r²SCAN run on TiN (space group Fm-3m, no. 225), ordered substitutional alloy with Hf occupying 1/8 of the Ti sites, neutral Ti7HfN8 cell of symmetry Fm-3m, in tension along [100], other stresses relaxed finished: d(Ti–N) of the most stretched bond at tensile strain ε = 12.5% = 2.431 Å, d(Ti–N) of the most stretched bond at tensile strain ε = 13.8% = 2.469 Å, d(Ti–N) of the most stretched bond at tensile strain ε = 15% = 2.502 Å, d(Ti–N) of the most stretched bond at tensile strain ε = 17.5% = 2.576 Å